Computed values

rev-vdW-DF2 run on surface reaction CH3CH2CH3_ads → CH3CH2CH2_ads + H_ads on single-crystal W(110) (remark: not checked against measurements) finished: reaction energy relative to isolated adsorbed species, without coadsorbate interactions = -0.82 eV
r²SCAN run on melt-quenched amorphous InGaZnO4 (quench rate 3 K/ps), Ga atom (bonded to 5 O; 3.83 Å from the defect) at an O vacancy holding one H (charge +1; as H on metal; the missing O was bonded to 3 In; nearest metals In at 1.9 Å, In at 2.2 Å, In at 2.3 Å, Ga at 2.9 Å and Ga at 3.5 Å) (remark: not checked against measurements; a learned potential made the glass; without the cell's charged background, about 0.2 eV higher per unit of positive charge; with the core hole its sign may differ) finished: initial-state Ga 1s core-level binding energy shift relative to the Ga average in the defect-free film = 0.11 eV, Ga 1s binding energy shift without final-state effects, relative to the same atom in the absence of the defect = 0.06 eV